DFT results

crystal & space group & case & method & result & measured \\
\hline
ordered Ba$_{0.5}$Ca$_{0.5}$ZrO$_{3}$ & P4/mmm, tetragonal & in the unit cell of BaSrZr$_{2}$O$_{6}$ & r²SCAN & computed direct band gap 4.092 eV & - \\
Ti$_{4}$Al$_{2}$CN & P-3m1, trigonal & -1.5% biaxial strain parallel to (0001) & GGA-PBEsol & out-of-plane strain normal to (0001) 0.901 % & - \\
InGaAlSb$_{3}$ & P3m1, trigonal & +0.5% biaxial strain parallel to (0001) & GGA-PBE & lowest optical phonon frequency at Γ (imaginary shown as negative) 34.86 cm⁻¹ & - \\
BaBi3 & Pm-3m & - & LDA (VWN) & near-Fermi-level density of states (DOS, window half-width ≈ 0.2 eV) 0.559 states/eV per atom; mean Fermi velocity ⟨v$_{F}$⟩ 8.160 10⁵ m/s & - \\
Sr3Hf2TaO9 & P-3m1 & - & SevenNet-0 (machine-learned potential) & C$_{44}$ 90.31 GPa; Poisson's ratio (Voigt–Reuss–Hill average) 0.302; longitudinal sound speed in the polycrystalline material 5.843 km/s; transverse elastic wave velocity in the polycrystal 3.113 km/s; Θ$_{D}$ (elastic) 430.0 K & - \\
wurtzite ZnO & P6$_{3}$mc, hexagonal & - & r2SCAN+D3(BJ) & computed VBM–CBM gap 1.16 eV & band gap 3.37 eV (300 K) \\
ordered GaSb$_{0.75}$As$_{0.25}$ & Amm2, orthorhombic & pressure: 1.5 GPa & r²SCAN & lattice parameter a 4.227 Å; unit cell dimension b 8.449 Å; c lattice constant 11.93 Å; theoretical density 5.604 g/cm³; nearest-neighbor distance averaged over all atoms 2.541 Å; average Sb-site bond length (4 nearest neighbors) 2.615 Å & - \\
Cr3Ag2Se6O18 & P-1 & - & PBE+U & maximum site-projected spin moment 2.940 μB & - \\